formula  system  method  remark  result
LaAlO3 (amorphous)  reaction Al-O + CH3OH → Al-OCH3 + H-O of one molecule with one Al-O bond, single representative site, bond length 1.81 Å, nearest neighbors 4 O for the attacked Al and 2 Al and 2 La for the leaving O, whose other bonds lie at 94°, 97° and 158° to the breaking bond  r2SCAN+rVV10  a learned potential made the glass; other bonds change too; rough, as the saddle's unstable mode wasn't resolved; the attacked bond doesn't fully break  zero-point energy correction to the transition-state energy relative to the free gas and the empty glass 0.05 eV
Hf2Si2O5N2 (amorphous)  reaction Si-O + H2 → Si-H + H-O of one molecule with one Si-O bond, single typical site: bond length 1.63 Å, Si under attack with 1 O and 3 N neighbors, departing O with 2 Si neighbors and a bond angle of 132°  r2SCAN+rVV10  a learned potential made the glass; the highest of 2 saddles; rough, as the saddle's unstable mode wasn't resolved; the attacked bond doesn't fully break; a higher saddle may lie on the way; the search may have missed a lower form  zero-point energy correction to the transition-state energy relative to the free gas and the empty glass 0.25 eV
Nb2O5 (amorphous)  reaction Nb-O + NH3 → Nb-NH2 + H-O of one molecule with one Nb-O bond, attack at the Nb of one NbO5 unit, 1.86 Å bond picked for low final-state energy, leaving O shared by 2 Nb with a bridging angle of 110°  r2SCAN+rVV10  a learned potential made the glass; other bonds change too; the attacked bond doesn't fully break; counted from a lower form of the glass  zero-point energy correction to the transition-state energy relative to the free gas and the empty glass 0.00 eV; ΔZPE of reaction (vs. free molecule + bare glass) 0.10 eV
dimer-reconstructed Si(100)-(2×1) surface with each dimer atom capped by one F  etch step Br(g) → Br (on its neighbour Si), with the surface's Si-Si parted (the first reaction of Br• near the Si-Si dimer bond of (*Si)2(*SiF)SiF), 1.18 nm² surface cell  r2SCAN+rVV10  its electronic state is in doubt; other bonds change too; the etchant has already bound at the start; the saddle may be that of another motion; without the halogen atom's spin-orbit coupling  zero-point contribution to the energy of the transition state above the separated reactants 0.00 eV
porous OSG (SiCOH) network of composition Si27C18O45H54 with three Si atoms for every two methyl groups  reaction Si-O + CH3OH → Si-OCH3 + H-O of one molecule with one Si-O bond, single site chosen for low product energy, bond length: 1.63 Å, attacked Si coordination: 3 O + 1 C, leaving O coordination: 2 Si, bond angle at that O: 138°  r2SCAN+rVV10  the glass is a bond-switching model; the highest of 2 saddles; a higher saddle may lie on the way  zero-point energy correction to the transition-state energy relative to the free gas and the empty glass -0.04 eV
Al2SiO5 (amorphous)  reaction Al-O + NH3 → Al-NH2 + H-O of one molecule with one Al-O bond, one bond selected for low TS and product energies, r = 1.72 Å, CN(attacked Al) = 4 O, CN(leaving O) = 2 Al, angle at the leaving atom 169°  r2SCAN+rVV10  a learned potential made the glass; other bonds change too; the attacked bond doesn't fully break  zero-point energy correction to the transition-state energy relative to the free gas and the empty glass 0.07 eV; ΔZPE of reaction (vs. free molecule + bare glass) 0.13 eV
hydroxylated (101) face of α-cristobalite (SiO2) bearing 4.9 Q³ silanols per nm²  etch step (*O)3Si(CH3) + Cl(g) → (*O)3Si(CH2•) + HCl(g) (Cl• taking H), 1.63 nm² surface cell  r2SCAN+rVV10  without the halogen atom's spin-orbit coupling  zero-point energy difference, transition state minus isolated reactants -0.19 eV; ZPE correction to the reactant adsorption energy -0.09 eV; ZPE correction to the reaction energy (separated reactants → separated products) -0.19 eV
hydroxylated β-Ga2O3(010), with 5.8 terminal OH and 5.8 bridging OH per nm²  reaction O-GaEt2* + O3 → O-GaEt(CH2CH2-OOOH)* (oxidant's insertion; following O-H* + GaEt3 → O-GaEt2* + C2H6; the grafted Ga is bonded to one O and one OH of the surface), 1.37 nm² cell  r2SCAN+rVV10  -  zero-point vibrational contribution to the energy of the activated complex, relative to the separated reactants -0.10 eV; zero-point vibrational energy (ZPVE) correction to the reaction energy of the product relative to the separated reactants 0.14 eV